B3LYP-D4/C-PCM with no outer waters predicts that [Sn(C2O4)(OH)4]2- (solvent: water) (octahedral, singlet, ligand bound by 2 carboxyl O; ligand, in any protonation state: oxalate) has a distance from the most positive H to its bonded O atom of 0.970 angstrom, a ZPE correction of 202.3 kJ/mol and a ligancy of Sn of 6. B3LYP-D4/C-PCM with no outer waters predicts that [Ga(S2O3)(H2O)5]⁺ in aqueous solution (octahedral, singlet, ligand bound by 1 S; ligand, in any protonation state: thiosulfate) has a distance from the most positive H to its bonded O atom of 0.974 angstrom, a ZPE correction of 375.4 kJ/mol and a ligancy of Ga of 6.